DFT (r2SCAN) predicts that TiMnCo (Cmcm) has a volume of 13.6 Å³/atom.